Within GGA-PBEsol, a TlAgTe(010) slab (space group Pnma) (9.9 Å film) is found to have a VBM depth below vacuum of 4.78 eV.
an AlInN2(110) slab (space group I-42d) (6.6 Å film) was studied in DFT-LDA, where its VBM depth below vacuum equals 5.59 eV.
Within GGA-PBEsol, a ScInO3(001) slab (space group C2/m) (13.1 Å film) is found to have a VBM depth below vacuum of 6.50 eV.
an In2S3(0001) slab (space group R-3c) (8.8 Å film) was studied in rSCAN, where its VBM depth below vacuum equals 7.27 eV.
Within r2SCAN meta-GGA, a two-dimensional structure of InBi2SbTe6 (remark: doubtful) is found to have a VBM depth below vacuum of 5.28 eV.
Within HSE06@PBE, an AlGaO3(11-20) slab (space group R-3) (4.9 Å film) is found to have a VBM depth below vacuum of 8.11 eV.
Within GGA-PBE, a two-dimensional structure of SnPbBr6 (space group R3) (1 layer) (remark: doubtful) is found to have a VBM depth below vacuum of 6.95 eV.
a CuPt-ordered GaInAs2(11-20) slab (space group R3m) (10.6 Å film) was studied in r2SCAN meta-GGA, where its VBM depth below vacuum equals 5.14 eV.
an In2PAs(11-20) slab (space group P3m1) (8.4 Å film) was studied in GGA-PBE, where its VBM depth below vacuum equals 5.17 eV.
Within BLYP, an Al2InN3(11-20) slab (space group P3m1) (9.8 Å film) is found to have a VBM depth below vacuum of 5.04 eV.
an AlIn2P2Sb(010) slab (space group Imm2) (8.6 Å film) was studied in HSE06 hybrid DFT, where its VBM depth below vacuum equals 5.01 eV.
Within r²SCAN+rVV10, a two-dimensional structure of SnPbO2 (space group Pmm2) (1 layer) (remark: doubtful) is found to have a VBM depth below vacuum of 5.17 eV.
A two-dimensional structure of 3R-MoSSe (space group R3m) (3 layers) was studied in DFT-LDA (remark: doubtful), where its VBM depth below vacuum equals 4.47 eV.
The (11-20) surface of ScGaN2 (space group P3m1) (10.1 Å film) was studied in HSE06 hybrid DFT, where its VBM depth below vacuum equals 5.01 eV.
A two-dimensional structure of 2H-MoTe2 (space group P63/mmc) (2 layers) was studied in rVV10, where its VBM depth below vacuum equals 4.94 eV. Experimentally, MoTe2 (P63/mmc) has an ionisation energy of 4.9 eV ((0001) face, photoemission).
a zinc-blende GaN(110) slab (6.3 Å film) was studied in PBEsol+D3(BJ), where its VBM depth below vacuum equals 5.69 eV. In experiments on GaN (P63mc), the ionisation energy is 7.5 eV (p-type; sum of electron affinity and band gap).